Computed values

crystal	system	functional	remark	result
β-Si3N4(0001) with 6.0 Si-H and 6.0 NH per nm²	reaction Si-H* + BuSH → Si-SBu* + H2 (BuSH = butanethiol), 1.50 nm² cell, gas at 10 Pa	transition-state theory on optB88-vdW//r²SCAN+rVV10	r2SCAN+rVV10 missed its lab check on sticking probabilities	Arrhenius activation energy of the surface reaction starting from the adsorbed state at 250 °C 2.02 eV; log10(k/s⁻¹) from the adsorbed state at 250 °C -7.9; log10 of the backward rate constant (s⁻¹) at 250 °C -11.6; log10 of the reaction probability per impingement at T = 250 °C -19.1
amorphous Al2O3 with 7.2 OH per 100 Å² of surface	reaction [C4H10O3P]* + Mo(PhEt)2 → [C4H10O3P]Mo(PhEt)* + PhEt (Mo(PhEt)2 = bis(ethylbenzene)molybdenum) at a full inhibitor layer of butylphosphonic acid (bound by BuPO3H2 + OH* → PC4H10O3* + H2O; 5.4 per nm²), at a gas pressure of 10 Pa, in a 1.11 nm² simulation cell	transition-state theory on r²SCAN+rVV10	not checked against measurements; crowded by its periodic images; from a constrained structure, not a true saddle; one patch of a glass that a learned potential made; the constraint may raise the top; the reference layer relaxed to a lower form; the slab has a lower form; with estimated vibrations	Arrhenius activation energy of the surface reaction starting from the adsorbed state at 250 °C 3.89 eV; log₁₀ of the Arrhenius prefactor for the surface reaction starting from the adsorbed state, in s⁻¹, at 250 °C 12.2; log10(k/s⁻¹) from the adsorbed state at 250 °C -25.2
amorphous SiO2 with 4.1 OH per 100 Å² of surface	reaction [C2H2N3]* + MoCl5 → Cl* + [C2H2N3]MoCl4 at a full inhibitor layer of 1,2,4-triazole (bound by triazole + OH* → C2H2N3* + H2O; 3.4 per nm²), at a gas pressure of 10 Pa, in a 1.45 nm² simulation cell	transition-state theory on rev-vdW-DF2//r²SCAN+rVV10	not checked against measurements; one patch of a glass that a learned potential made; the slab has a lower form; with estimated vibrations	Arrhenius activation energy of the surface reaction starting from the adsorbed state at 400 °C 1.28 eV; log10(k/s⁻¹) from the adsorbed state at 400 °C 3.6; log10 of the backward rate constant (s⁻¹) at 400 °C 10.3; log10 of the reaction probability per impingement at T = 400 °C -5.5
W(110) (clean surface)	reaction [C2H3O2]* + HfCp2Me2 → Me* + [C2H3O2]Hf(C5H5)2Me* (HfCp2Me2 = bis(cyclopentadienyl)dimethylhafnium) at a full inhibitor layer of acetic acid (bound by AcOH → C2H3O2* + ½ H2; 7.4 per nm²), at a gas pressure of 10 Pa, in a 1.48 nm² simulation cell	transition-state theory on rev-vdW-DF2//r²SCAN+rVV10	not checked against measurements; from a constrained structure, not a true saddle; with estimated vibrations	Arrhenius activation energy of the surface reaction starting from the adsorbed state at 250 °C 7.19 eV; log10(k/s⁻¹) from the adsorbed state at 250 °C -59.3; log10 of the reaction probability per impingement at T = 250 °C -74.2
bare Mo(110)	reaction Hf(NMe2)4 → C8H23HfN4* + H* (by C-H scission; Hf(NMe2)4 = tetrakis(dimethylamido)hafnium) at a full inhibitor layer of acetylacetone (enol) (bound by Hacac → C5H7O2* + ½ H2; 3.3 per nm²), less one molecule per cell,, 1.54 nm² cell, gas at 10 Pa	transition-state theory on optB88-vdW//r²SCAN+rVV10	not checked against measurements; from a constrained structure, not a true saddle; with estimated vibrations	Arrhenius activation energy of the surface reaction starting from the adsorbed state at 250 °C 0.75 eV; log10(k/s⁻¹) from the adsorbed state at 250 °C 1.9; log10 of the backward rate constant (s⁻¹) at 250 °C 6.1; log10 of the reaction probability per impingement at T = 250 °C -8.8
Ru(0001) (clean surface)	reaction Ru(dmpd)2 → C14H21Ru* + H* (by C-H scission; Ru(dmpd)2 = bis(2,4-dimethylpentadienyl)ruthenium) at a full inhibitor layer of (dimethylamino)trimethylsilane (bound by SiMe3(NMe2) → SiC5H14N* + ½ H2; 1.9 per nm²), less one molecule per cell,, at a gas pressure of 10 Pa, in a 1.57 nm² simulation cell	transition-state theory on rev-vdW-DF2//r²SCAN+rVV10	not checked against measurements; the inhibitors move aside, over an unknown barrier; with estimated vibrations	Arrhenius activation energy of the surface reaction starting from the adsorbed state at 250 °C 0.05 eV; log10(k/s⁻¹) from the adsorbed state at 250 °C 12.6; log10 of the backward rate constant (s⁻¹) at 250 °C 6.9; log10 of the reaction probability per impingement at T = 250 °C 0.0
bare Cu(111)	reaction [C5HF6O2]* + HfCl4 → Cl* + [C5HF6O2]HfCl3* at a full inhibitor layer of hexafluoroacetylacetone (enol) (bound by Hhfac → C5HO2F6* + ½ H2; 2.7 per nm²), 1.48 nm² cell, gas at 10 Pa	transition-state theory on optB88-vdW//r²SCAN+rVV10	not checked against measurements; a higher saddle may lie on the way; from a constrained structure, not a true saddle; the top may be a constrained point on the way into the layer; with estimated vibrations	Arrhenius activation energy of the surface reaction starting from the adsorbed state at 250 °C 0.63 eV; log10(k/s⁻¹) from the adsorbed state at 250 °C 7.5; log10 of the reaction probability per impingement at T = 250 °C -5.1
Si(110), with one H on each top Si atom	reaction Si-H* + PH3 → Si-PH2* + H2, 1.25 nm² cell, gas at 10 Pa	transition-state theory on HSE06-D3(BJ)//r²SCAN+rVV10	r2SCAN+rVV10 missed its lab check on sticking probabilities; with estimated vibrations	Arrhenius activation energy of the surface reaction starting from the adsorbed state at 250 °C 2.05 eV; log10(k/s⁻¹) from the adsorbed state at 250 °C -8.8; log10 of the backward rate constant (s⁻¹) at 250 °C -7.4; log10 of the reaction probability per impingement at T = 250 °C -21.3
amorphous HfO2 with 6.7 OH per 100 Å² of surface	reaction O-H* + HfCp(NMe2)3 → O-Hf(C5H5)(NMe2)2* + HNMe2 (HfCp(NMe2)3 = (cyclopentadienyl)tris(dimethylamido)hafnium) at a full inhibitor layer of methanesulfonic acid (bound by MeSO3H + OH* → CH3SO3* + H2O; 4.2 per nm²), less one molecule per cell,, at a gas pressure of 10 Pa, in a 1.19 nm² simulation cell	transition-state theory on rev-vdW-DF2//r²SCAN+rVV10	not checked against measurements; a spectator ligand has slipped on or left its metal; an unconfirmed saddle; one patch of a glass that a learned potential made; the reference layer relaxed to a lower form; with estimated vibrations	Arrhenius activation energy of the surface reaction starting from the adsorbed state at 250 °C 1.50 eV; log10(k/s⁻¹) from the adsorbed state at 250 °C -6.4; log10 of the reaction probability per impingement at T = 250 °C -20.9
Cu2O(100) with 5.6 bridging OH per nm² (a model of copper's native oxide)	reaction O-H* + HfCpCl3 → O-Hf(C5H5)Cl2* + HCl (HfCpCl3 = trichloro(cyclopentadienyl)hafnium), 1.43 nm² cell, gas at 10 Pa	transition-state theory on rev-vdW-DF2//r²SCAN+rVV10	this method missed its lab check on sticking probabilities; includes a rearrangement of the surface	Arrhenius activation energy of the surface reaction starting from the adsorbed state at 250 °C 0.55 eV; log10(k/s⁻¹) from the adsorbed state at 250 °C 7.2
clean (100)-oriented TiN surface	reaction Ru(EtCp)2 → C14H17Ru* + H* (by C-H scission, on the surface's metal atoms; Ru(EtCp)2 = bis(ethylcyclopentadienyl)ruthenium) at a full inhibitor layer of acetylacetone (enol) (bound by Hacac → C5H7O2* + ½ H2; 3.4 per nm²), less one molecule per cell,, at a gas pressure of 10 Pa, in a 1.78 nm² simulation cell	transition-state theory on rev-vdW-DF2//r²SCAN+rVV10	not checked against measurements; its electronic state is in doubt; with estimated vibrations	Arrhenius activation energy of the surface reaction starting from the adsorbed state at 250 °C 1.97 eV; log10(k/s⁻¹) from the adsorbed state at 250 °C -5.5; log10 of the reaction probability per impingement at T = 250 °C -19.7
germanium (100) surface, 2×1 dimer reconstruction, with one hydrogen atom on each dimer atom	reaction Ge-H* + BuSH → Ge-SBu* + H2 (BuSH = butanethiol), at a gas pressure of 10 Pa, in a 1.28 nm² simulation cell	transition-state theory on HSE06-D3(BJ)//r²SCAN+rVV10	r2SCAN+rVV10 missed its lab check on sticking probabilities	Arrhenius activation energy of the surface reaction starting from the adsorbed state at 250 °C 1.70 eV; log10(k/s⁻¹) from the adsorbed state at 250 °C -4.2; log10 of the backward rate constant (s⁻¹) at 250 °C -9.1; log10 of the reaction probability per impingement at T = 250 °C -16.8